DFT results

lanthanum fluoroselenide [P-6m2, No. 187]
functional: DFT-PBEsol
single-crystal elastic constant C13: 36.61 GPa
single-crystal elastic constant C33: 141.6 GPa
single-crystal elastic constant C44: 39.32 GPa
Hill-averaged Poisson ratio: 0.285
aggregate compressional wave velocity VP: 4.816 km s⁻¹
speed of sound (shear waves, polycrystal): 2.639 km s⁻¹

Nb₃Ti₂Mo₄ [P-3m1, No. 164]
functional: DFT-PBEsol
G_VRH: 47.70 GPa
Hill Young's modulus EH: 132.6 GPa
single-crystal elastic constant C11: 254.0 GPa
single-crystal elastic constant C12: 172.0 GPa
single-crystal elastic constant C13: 164.1 GPa
single-crystal elastic constant C33: 305.1 GPa

strontium dialuminate [C2/c, No. 15], +2% biaxial strain in the (001) plane, other dimensions held
functional: DFT-PBEsol
remark: without LO-TO splitting
highest phonon wavenumber at q = 0 (without LO–TO splitting): 904 cm-1

Hf₂ZrCu [P4/mmm, No. 123]
functional: DFT-PBEsol
mean ρ0 × λ over crystal directions: 15.43 10⁻¹⁶ Ω m²
(ρλ)_ab: 12.90 10⁻¹⁶ Ω m²
ρλ along the c-axis: 25.34 10⁻¹⁶ Ω m²
Hill-averaged Poisson ratio: 0.312
aggregate compressional wave velocity VP: 4.111 km s⁻¹
speed of sound (shear waves, polycrystal): 2.147 km s⁻¹

La2Ru3Pt [R-3m]
functional: vdW-DF
DOS within ~0.2 eV of EF: 0.708 states/eV per atom

Al₃GaP₂As₂ [Amm2, No. 38], -0.8% uniaxial strain along [100]
functional: r²SCAN+D3(BJ)
remark: without LO-TO splitting
highest phonon wavenumber at q = 0 (without LO–TO splitting): 430 cm-1

La₂RhAuC [P4/mmm, No. 123]
functional: DFT (r2SCAN)
formation energy: -0.66 eV per atom

Rb₂Sb₂STe₃ [P1, No. 1]
functional: PET-OMAD-S (machine-learned potential)
Debye temperature from elastic constants: 113.0 K

Sc8Si5C [I-4]
functional: DFT (r2SCAN)
DOS within ~0.4 eV of EF: 0.416 states/eV per atom

SbSeS [Cm, No. 8]
functional: rVV10
remark: doubtful
mh* (harmonic average over directions): 0.608 mₑ

Ca2LaBiO6 [R-3]
functional: DFT (r2SCAN)
remark: without LO-TO splitting
highest phonon wavenumber at q = 0 (without LO–TO splitting): 622 cm-1

SrAl₂PtPb [I4mm, No. 107]
functional: MACE-MPA-0 (machine-learned potential)
remark: without LO-TO splitting
highest phonon wavenumber at q = 0 (without LO–TO splitting): 277 cm-1